First-principles data

Compound & Symmetry & System & Method & Remark & Result \\
\hline
WAlB MAB phase & - & - & LAK & not checked against measurements & ballistic conductance per area (across the (001) plane) 0.309 ×10¹⁵ S/m²; ballistic conductance per area (across the (100) plane) 0.432 ×10¹⁵ S/m²; ballistic conductance per area (across the (010) plane) 0.192 ×10¹⁵ S/m²; ballistic conductance per area (across the (110) plane) 0.423 ×10¹⁵ S/m²; ballistic conductance per area (across the (101) plane) 0.373 ×10¹⁵ S/m²; ballistic conductance per area (across the (011) plane) 0.304 ×10¹⁵ S/m² \\
Ca3Ag8 & Im-3m & r²SCAN geometry & r2SCAN + SOC & - & ballistic conductance per area (across the (001) plane) 0.353 ×10¹⁵ S/m²; ballistic conductance per area (across the (110) plane) 0.359 ×10¹⁵ S/m²; ballistic conductance per area (across the (111) plane) 0.362 ×10¹⁵ S/m² \\
NaAuSn & Pnma & geometry optimized at the r²SCAN level, axis convention b < a < c & LAK & - & ballistic conductance per area (across the (001) plane) 0.299 ×10¹⁵ S/m²; ballistic conductance per area (across the (100) plane) 0.224 ×10¹⁵ S/m²; ballistic conductance per area (across the (010) plane) 0.340 ×10¹⁵ S/m²; ballistic conductance per area (across the (110) plane) 0.310 ×10¹⁵ S/m²; ballistic conductance per area (across the (101) plane) 0.276 ×10¹⁵ S/m²; ballistic conductance per area (across the (011) plane) 0.337 ×10¹⁵ S/m² \\
Ca2In & Pnma & geometry optimized at the r²SCAN level, axis convention b < a < c & r2SCAN + SOC & - & ballistic conductance per area (across the (111) plane) 0.173 ×10¹⁵ S/m² \\
FeB-type HfSi & - & - & r2SCAN & not checked against measurements & ballistic conductance per area (across the (001) plane) 0.221 ×10¹⁵ S/m²; ballistic conductance per area (across the (100) plane) 0.234 ×10¹⁵ S/m²; ballistic conductance per area (across the (010) plane) 0.251 ×10¹⁵ S/m²; ballistic conductance per area (across the (110) plane) 0.244 ×10¹⁵ S/m²; ballistic conductance per area (across the (101) plane) 0.230 ×10¹⁵ S/m²; ballistic conductance per area (across the (011) plane) 0.246 ×10¹⁵ S/m² \\
ZrCl & R-3m & r²SCAN geometry & r2SCAN + SOC & without dispersion, so weakly bound layers or chains may lie too far apart; the lattice has imaginary phonons at 295 K in one or more functionals & ballistic conductance per area (across the (0001) plane) 0.00812 ×10¹⁵ S/m²; ballistic conductance per area (across the (10-10) plane) 0.0883 ×10¹⁵ S/m²; ballistic conductance per area (across the (11-20) plane) 0.0884 ×10¹⁵ S/m²; ballistic conductance per area (across the (10-11) plane) 0.0877 ×10¹⁵ S/m² \\
Y5Ir3 & P63/mcm & r²SCAN geometry & r2SCAN + SOC & the structure isn't fully relaxed & ballistic conductance per area (across the (0001) plane) 0.239 ×10¹⁵ S/m²; ballistic conductance per area (across the (10-10) plane) 0.155 ×10¹⁵ S/m²; ballistic conductance per area (across the (11-20) plane) 0.154 ×10¹⁵ S/m²; ballistic conductance per area (across the (10-11) plane) 0.209 ×10¹⁵ S/m² \\
CaPtSn & Pnma & r2SCAN structure, axes b < a < c & PBEsol & - & ballistic conductance per area (across the (001) plane) 0.391 ×10¹⁵ S/m²; ballistic conductance per area (across the (100) plane) 0.282 ×10¹⁵ S/m²; ballistic conductance per area (across the (010) plane) 0.413 ×10¹⁵ S/m²; ballistic conductance per area (across the (110) plane) 0.380 ×10¹⁵ S/m²; ballistic conductance per area (across the (101) plane) 0.361 ×10¹⁵ S/m²; ballistic conductance per area (across the (011) plane) 0.427 ×10¹⁵ S/m² \\
Na2Au & I4/mcm & r²SCAN geometry & PBEsol & - & ballistic conductance per area (across the (001) plane) 0.672 ×10¹⁵ S/m²; ballistic conductance per area (across the (100) plane) 0.365 ×10¹⁵ S/m²; ballistic conductance per area (across the (110) plane) 0.322 ×10¹⁵ S/m²; ballistic conductance per area (across the (101) plane) 0.585 ×10¹⁵ S/m²; ballistic conductance per area (across the (111) plane) 0.540 ×10¹⁵ S/m² \\
Ti2Rh & I4/mmm & - & LAK & not checked against measurements & ballistic conductance per area (across the (001) plane) 0.387 ×10¹⁵ S/m²; ballistic conductance per area (across the (100) plane) 0.572 ×10¹⁵ S/m²; ballistic conductance per area (across the (110) plane) 0.496 ×10¹⁵ S/m²; ballistic conductance per area (across the (101) plane) 0.552 ×10¹⁵ S/m²; ballistic conductance per area (across the (111) plane) 0.499 ×10¹⁵ S/m²; ballistic conductance per area (mean over all planes) 0.488 ×10¹⁵ S/m² \\
TaGe2 & P6222 & r²SCAN geometry & r2SCAN + SOC & - & ballistic conductance per area (across the (0001) plane) 0.363 ×10¹⁵ S/m²; ballistic conductance per area (across the (10-10) plane) 0.418 ×10¹⁵ S/m²; ballistic conductance per area (across the (11-20) plane) 0.431 ×10¹⁵ S/m²; ballistic conductance per area (across the (10-11) plane) 0.425 ×10¹⁵ S/m² \\
Zr5Pb3 & P63/mcm & r2SCAN structure & r2SCAN + SOC & - & ballistic conductance per area (across the (0001) plane) 0.322 ×10¹⁵ S/m²; ballistic conductance per area (across the (10-10) plane) 0.208 ×10¹⁵ S/m²; ballistic conductance per area (across the (11-20) plane) 0.212 ×10¹⁵ S/m²; ballistic conductance per area (across the (10-11) plane) 0.294 ×10¹⁵ S/m² \\
Heusler LiPd2Ge & - & r²SCAN geometry & r2SCAN + SOC & the lattice has imaginary phonons at 295 K in one or more functionals & ballistic conductance per area (across the (001) plane) 0.959 ×10¹⁵ S/m²; ballistic conductance per area (across the (110) plane) 0.946 ×10¹⁵ S/m²; ballistic conductance per area (across the (111) plane) 0.954 ×10¹⁵ S/m² \\
Hf4NiP & P4/mcc & r2SCAN structure & r2SCAN & - & ballistic conductance per area (across the (001) plane) 0.505 ×10¹⁵ S/m²; ballistic conductance per area (across the (100) plane) 0.353 ×10¹⁵ S/m²; ballistic conductance per area (across the (110) plane) 0.360 ×10¹⁵ S/m²; ballistic conductance per area (across the (101) plane) 0.463 ×10¹⁵ S/m²; ballistic conductance per area (across the (111) plane) 0.441 ×10¹⁵ S/m² \\
orthorhombic Ta2NiSe5 & - & r2SCAN-relaxed structure, a < b < c & r2SCAN & without dispersion, so weakly bound layers or chains may lie too far apart & ballistic conductance per area (across the (001) plane) 0.0311 ×10¹⁵ S/m²; ballistic conductance per area (across the (100) plane) 0.131 ×10¹⁵ S/m²; ballistic conductance per area (across the (010) plane) 0.0191 ×10¹⁵ S/m²; ballistic conductance per area (across the (110) plane) 0.127 ×10¹⁵ S/m²; ballistic conductance per area (across the (101) plane) 0.128 ×10¹⁵ S/m²; ballistic conductance per area (across the (011) plane) 0.0291 ×10¹⁵ S/m² \\
Ba-I & - & r²SCAN geometry & PBEsol & the structure isn't fully relaxed & ballistic conductance per area (across the (001) plane) 0.267 ×10¹⁵ S/m²; ballistic conductance per area (across the (110) plane) 0.275 ×10¹⁵ S/m²; ballistic conductance per area (across the (111) plane) 0.277 ×10¹⁵ S/m² \\